First-principles data

InSn3 (space group Immm) / r2SCAN / imaginary dielectric function ε2 (interband only) at 3 eV: 6.2 / imaginary dielectric function ε2 (interband only) at 5 eV: 3.0
L21 Cu2DyIn / r2SCAN / imaginary dielectric function ε2 (interband only) at 3 eV: 13 / imaginary dielectric function ε2 (interband only) at 5 eV: 9.3
V6GaSi (space group Pm-3) / r2SCAN / imaginary dielectric function ε2 (interband only) at 0.5 eV: 90 / imaginary dielectric function ε2 (interband only) at 0.75 eV: 50 / imaginary dielectric function ε2 (interband only) at 1 eV: 42 / imaginary dielectric function ε2 (interband only) at 1.25 eV: 40 / imaginary dielectric function ε2 (interband only) at 1.5 eV: 32 / imaginary dielectric function ε2 (interband only) at 2 eV: 30
AgBiGeTe3 (space group Imm2) / r²SCAN+rVV10 / imaginary dielectric function ε2 (interband only) at 0.5 eV: 30 / imaginary dielectric function ε2 (interband only) at 0.75 eV: 34 / imaginary dielectric function ε2 (interband only) at 1 eV: 29 / imaginary dielectric function ε2 (interband only) at 1.25 eV: 61 / imaginary dielectric function ε2 (interband only) at 1.5 eV: 82 / imaginary dielectric function ε2 (interband only) at 2 eV: 51
Ba2BiIn3Pt4 (space group P-4m2, #115) / r2SCAN / imaginary dielectric function ε2 (interband only) at 0.5 eV: 69 / imaginary dielectric function ε2 (interband only) at 0.75 eV: 40 / imaginary dielectric function ε2 (interband only) at 1 eV: 39 / imaginary dielectric function ε2 (interband only) at 1.25 eV: 38 / imaginary dielectric function ε2 (interband only) at 1.5 eV: 26 / imaginary dielectric function ε2 (interband only) at 2 eV: 11
AuIrMg2 (space group I4/mmm, #139) / r2SCAN / imaginary dielectric function ε2 (interband only) at 0.5 eV: 19 / imaginary dielectric function ε2 (interband only) at 0.75 eV: 28 / imaginary dielectric function ε2 (interband only) at 1 eV: 23 / imaginary dielectric function ε2 (interband only) at 1.25 eV: 28 / imaginary dielectric function ε2 (interband only) at 1.5 eV: 25 / imaginary dielectric function ε2 (interband only) at 2 eV: 18
CuGaRuSc (space group F-43m, #216) / r2SCAN / imaginary dielectric function ε2 (interband only) at 3 eV: 14 / imaginary dielectric function ε2 (interband only) at 5 eV: 8.2
AsGaPd6Sr2 (space group R-3m, #166) / r2SCAN / imaginary dielectric function ε2 (interband only) at 3 eV: 9.8 / imaginary dielectric function ε2 (interband only) at 5 eV: 4.3
Au3Ca2GaGe4 (space group P-4m2, #115) / r2SCAN / imaginary dielectric function ε2 (interband only) at 0.5 eV: 63 / imaginary dielectric function ε2 (interband only) at 0.75 eV: 31 / imaginary dielectric function ε2 (interband only) at 1 eV: 22 / imaginary dielectric function ε2 (interband only) at 1.25 eV: 17 / imaginary dielectric function ε2 (interband only) at 1.5 eV: 16 / imaginary dielectric function ε2 (interband only) at 2 eV: 21
BaGaIn4 (space group Cmcm, #63) / r2SCAN / imaginary dielectric function ε2 (interband only) at 0.5 eV: 144 / imaginary dielectric function ε2 (interband only) at 0.75 eV: 70 / imaginary dielectric function ε2 (interband only) at 1 eV: 45 / imaginary dielectric function ε2 (interband only) at 1.25 eV: 41 / imaginary dielectric function ε2 (interband only) at 1.5 eV: 31 / imaginary dielectric function ε2 (interband only) at 2 eV: 21
Br12Ge3InRb4 (space group Im-3m, #229) / r²SCAN+rVV10 / imaginary dielectric function ε2 (interband only) at 3 eV: 3.3 / imaginary dielectric function ε2 (interband only) at 5 eV: 2.2
As2Pt3 (space group Ibam, #72) / r2SCAN / imaginary dielectric function ε2 (interband only) at 3 eV: 16 / imaginary dielectric function ε2 (interband only) at 5 eV: 9.3
In6PdSb2 (space group P-62m, #189) / r²SCAN+rVV10 / imaginary dielectric function ε2 (interband only) at 3 eV: 12 / imaginary dielectric function ε2 (interband only) at 5 eV: 3.6
Ga9HfSc2 (space group P4/mmm, #123) / r2SCAN / imaginary dielectric function ε2 (interband only) at 0.5 eV: 103 / imaginary dielectric function ε2 (interband only) at 0.75 eV: 34 / imaginary dielectric function ε2 (interband only) at 1 eV: 23 / imaginary dielectric function ε2 (interband only) at 1.25 eV: 22 / imaginary dielectric function ε2 (interband only) at 1.5 eV: 28 / imaginary dielectric function ε2 (interband only) at 2 eV: 31
Sn2SbSe3 (space group Immm) / r²SCAN+rVV10 / imaginary dielectric function ε2 (interband only) at 0.5 eV: 49 / imaginary dielectric function ε2 (interband only) at 0.75 eV: 36 / imaginary dielectric function ε2 (interband only) at 1 eV: 33 / imaginary dielectric function ε2 (interband only) at 1.25 eV: 33 / imaginary dielectric function ε2 (interband only) at 1.5 eV: 35 / imaginary dielectric function ε2 (interband only) at 2 eV: 45
Ga2IrSc4Zn (space group R-3m, #166) / r2SCAN / imaginary dielectric function ε2 (interband only) at 0.5 eV: 53 / imaginary dielectric function ε2 (interband only) at 0.75 eV: 42 / imaginary dielectric function ε2 (interband only) at 1 eV: 27 / imaginary dielectric function ε2 (interband only) at 1.25 eV: 24 / imaginary dielectric function ε2 (interband only) at 1.5 eV: 21 / imaginary dielectric function ε2 (interband only) at 2 eV: 17